tetragonal Cu₂Hg₂N in P4/mmm | PET-OMat-S (machine-learned potential) (remark: without LO-TO splitting) | highest zone-center phonon 546 cm⁻¹